{"formula": "In3SbTe2", "sg": "Immm", "case": "(1 0 0) face, 8.6 Å film", "xc": "r2SCAN meta-GGA", "electron work function [eV]": 4.51}